DFT results

Compound	Space group	Case	Method	Remark	net magnetic moment μ [μB/atom]
ScBi2FeO6	R3	+6.75% shear strain between [11-20] and [0001]	GGA-PBEsol	not the ground state	0.50
Mg2Cu3O5	Imm2	-	GGA-PBEsol	-	0.26
CoRh	#74	-	GGA-PBEsol	-	0.95
MnNa3K3O4	#186	-	PBE+U	-	0.00